DFT results

formula & space group & case & method & remark & substitution energy [eV] \\
\hline
SnPSe3 & Pc & Si replacing P (site 1 of 2), 1/8 substitution & DFT (PBEsol) & - & -0.3 \\
magnesium lanthanum palladium arsenide MgLa2Pd3As4 & P-4m2 & Cd replacing Mg, 1/4 substitution & OFR2 & doubtful: it includes the strain energy of another functional's geometry & 0.9 \\
lanthanum aluminum silicide La2AlSi & Pmc21 & Ge replacing Si, 1/8 substitution & MACE-MPA-0 (machine-learned potential) & - & -0.3 \\
pyrite-type GeN2 & - & P replacing N, 1/16 substitution & DFT (r2SCAN) & - & 2.4 \\